Calculated properties

Formula & Symmetry & Functional & Inverse screening radius [Å⁻¹] \\
\hline
MgSiO3 & Pbca & a fit to the RPA's screening (on r2SCAN's bands) & 1.43 \\
monoclinic La$_{6}$Ga$_{11}$TaO$_{28}$ & C2 & a fit to the RPA's screening (on r2SCAN's bands) & 1.39 \\
monoclinic GaAl$_{2}$Te$_{3}$ & C2/m & a fit to the RPA's screening (on r2SCAN's bands) & 1.13 \\
monoclinic Mg$_{3}$Se$_{2}$S & Cc & a fit to the RPA's screening (on r2SCAN's bands) & 1.16 \\
monoclinic CsAuSnS$_{3}$ & C2/m & a fit to the RPA's screening (on r2SCAN's bands) & 1.19 \\
wurtzite magnesium telluride & P6$_{3}$mc & a fit to the RPA's screening (on r2SCAN's bands) & 1.09 \\
cubic erbium digermanate & - & a fit to the RPA's screening (on r2SCAN's bands) & 1.47 \\
ABW-type RbAlSiO$_{4}$ & - & a fit to the RPA's screening (on r2SCAN's bands) & 1.36 \\